DFT results

CaLuO(BO3) (Pnma) | r²SCAN+rVV10 | heat of formation -3.42 eV per atom
(11-2)-oriented AuInCl6 surface (C2) | r²SCAN+rVV10 (remark: perhaps lowered by a distortion) | specific surface energy 0.20 J/m²
Nb-doped MoS2 (10^17 cm⁻³) grown at 700 °C with an anion share of 0.6 | VASP (PBEsol) | log10 hole carrier concentration (cm-3) 16.86 | supersaturation (μ − μ_sat) -1.18 eV
P-doped ZnTe (10^16.8 cm⁻³) grown at 485 °C with an anion share of 0.42 | Our DFT code (r²SCAN) | log10 hole carrier concentration (cm-3) 16.83 | acceptor level EA 0.0447 eV | supersaturation (μ − μ_sat) -0.755 eV